DFT results

| Compound | Symmetry | Case | Method | Remark | Binding energy Eb of the defect pair (negative for attraction) [eV] |
|---|---|---|---|---|---|
| LaTi7Ni4 | I-4m2 | middle pair | HSE06 hybrid DFT | doubtful: it includes the strain energy of another functional's geometry | -0.735 |
| AlCo7Si8 | P1, no. 1 | closely spaced impurity pair | HSE06 hybrid DFT | doubtful: it includes the strain energy of another functional's geometry | 0.091 |
| Nb2Sn4S6Se5Cl | P3m1 | far pair | r2SCAN meta-GGA | doubtful: it includes the strain energy of another functional's geometry | 0.293 |
| H4Mn2P2SO9 | P1, no. 1 | middle dopant–dopant configuration | HSE06 hybrid DFT | not the ground state; doubtful: it includes the strain energy of another functional's geometry | 0.210 |
| Y3Ag3Al7Ge | P1, no. 1 | dopants on mutually distant sites | PET-MAD-S 1.6 (machine-learned potential) | - | 0.223 |
| Rb2K4Tl2SeCl7 | P1 | far pair | r2SCAN+D3(BJ)-ATM | doubtful: it includes the strain energy of another functional's geometry | -1.665 |
| Ga5SiP2As3Sb | Cm, no. 8 | dopants on mutually distant sites | r2SCAN meta-GGA | - | -0.207 |
| Nb3Mo9S6As2Se16 | P31m, no. 157 | closely spaced impurity pair | r2SCAN meta-GGA | doubtful: it includes the strain energy of another functional's geometry | -0.074 |